| Compound | Symmetry | Functional | Mean atomic volume [Å³/atom] |
|---|---|---|---|
| Al2RuNiLa | No. 129 | SevenNet-l3i5 (machine-learned potential) | 18 |